First-principles data

* SiC (silicon carbide) (space group P63mc), C knock-on, 4H polytype, PKA on one of the inequivalent sites with 4 Si nearest neighbors, 192-atom supercell at 0 K, recoil along [-1 0.52 0.48 0.73], 45° from the direction to a bonded neighbor, impact parameter 0.9 Å with the Si atom 4.3 Å ahead, single trajectory at a PKA energy of 27.1 eV: RPBE on r²SCAN geometries (remark: not checked against measurements; run without spin, though a magnetic state lies lower) energy stored in the relaxed damage 11.00 eV
* AlF3 (aluminum fluoride), Al knock-on, α-AlF3, PKA with 6 F neighbours, 176-atom cell, T = 0 K, launched ~3° off [10-10], 40° off the nearest bond, impact parameter 1.1 Å with the F atom 1.4 Å ahead, one run, PKA energy 81 eV: RPBE on r²SCAN geometries (remark: not checked against measurements) energy stored in the relaxed damage 7.52 eV
* Si2N2O (disilicon dinitride oxide), O knock-on, single 18.8 eV recoil event, 200-atom sinoite supercell with a > b > c at 0 K, struck atom 2-fold coordinated by Si, momentum along [-0.18 0.26 1], at 61° to the direction of a bonded atom, initial line of flight passing 1.3 Å from the N atom 2.5 Å ahead: RPBE on r²SCAN geometries (remark: not checked against measurements) energy stored in the relaxed damage 7.21 eV
* BN (boron nitride) (space group F-43m), B knock-on, 117 eV PKA bonded to 4 N, 184-atom supercell, 0 K, recoil along [-1 1 0.2], 43° from the direction to a bonded neighbor, impact parameter 0.3 Å relative to the B atom 2.5 Å ahead, single trajectory: RPBE on r²SCAN geometries (remark: not checked against measurements) energy stored in the relaxed damage 29.77 eV